amorphous SiO2 with 4.1 OH per nm², tetrakis(ethylmethylamido)hafnium adsorbed on a full inhibitor layer of bis(dimethylamino)dimethylsilane (bound by SiMe2(NMe2)2 + H* → SiC4H12N* + C2H7N; 2.1 per nm²), less one molecule per cell,, 1.45 nm² cell by rev-vdW-DF2//r2SCAN+rVV10 (remark: not checked against measurements; one patch of a glass that a learned potential made; the reference layer relaxed to a lower form; the slab has a lower form) => molecular adsorption energy (negative if bound) -0.85 eV
bare Ru(0001), isopropoxodimethylaluminium adsorbed, 1.01 nm² cell by optB88-vdW//r2SCAN+rVV10 (remark: not checked against measurements) => molecular adsorption energy (negative if bound) -1.97 eV